First-principles data

* monolayer GaSe-type AlTe on a polar α-In2Se3-type In2S3 monolayer, 1×1 on 1×1 cells, the polar layer strained to fit, as the polar layer's dipole switches from away from GaSe-type AlTe to toward it: rev-vdW-DF2 (remark: not checked against measurements; rough, as the gap is nearly or fully closed; sensitive to the choice of valence shells) energy change per unit area 3.24 meV/Å²
* HfSe2(1L)/Ga2Se3(1L) stack (polar Ga2Se3, α-In2Se3 prototype), 1×1-on-1×1 interface, polar layer strained to the common lattice, its dipole toward HfSe2 relative to its dipole pointing away: optB86b-vdW (remark: not checked against measurements; rough, as the gap is nearly or fully closed; sensitive to the choice of valence shells) energy change per unit area 0.51 meV/Å²
* monolayer HfSe2 supported by a polar CuBiP2Se6 monolayer, √3×√3 on 1×1 coincidence cells with 30° rotation, polar layer strained, dipole flipped from away from HfSe2 to toward it: HSE06-D3(BJ) on r2SCAN+rVV10 geometries (remark: not checked against measurements; probably too large, from the D3 term) energy change per unit area -1.83 meV/Å²